First-principles data

- transition state of the gas-phase ligand exchange Ru(acac)3 + BH3 → RuH(acac)2 + BH2OC(CH3)(CHC(CH3)(O)), doublet path, step 2 of 2; acac: acetylacetonate: ωB97X-D3(BJ) summed atomic spin populations Σρ_spin of the reactant 1 fragment 0.91